- AuScY [No. 62]: DFT (r2SCAN) electric field gradient (EFG) V_zz at gold nuclei 26.3 ×10²¹ V/m², (V_xx − V_yy)/V_zz at the Au site 0.62, absolute value of the nuclear quadrupole coupling constant of gold 348 MHz, highest NQR transition frequency for Au 185 MHz
- ferroelectric orthorhombic zirconium dioxide, manganese interstitial: r2SCAN with HSE06 band edges (3+/2+) thermodynamic transition level above the valence band edge 2.61 eV, (3+/2+) thermodynamic transition level below the conduction band edge 2.88 eV, (2+/+) thermodynamic transition level above the valence band edge 3.35 eV, (2+/+) thermodynamic transition level below the conduction band edge 2.14 eV, (+/0) thermodynamic transition level above the valence band edge 4.07 eV, (+/0) thermodynamic transition level below the conduction band edge 1.43 eV